Calculations on a monoclinic neodymium disulfide (011)/monoclinic vanadium tetrasulfide (11-1) junction with r2SCAN+rVV10 with HSE06 band edges (remark: 4f levels left out) yield a valence band step from VS<sub>4</sub> to NdS<sub>2</sub> of 0.83 eV and a conduction band step from VS<sub>4</sub> to NdS<sub>2</sub> of 0.29 eV.
Calculations on the iron tetraboride/beryllium telluride (001) contact with r2SCAN yield an interfacial energy of 1.91 J/m2.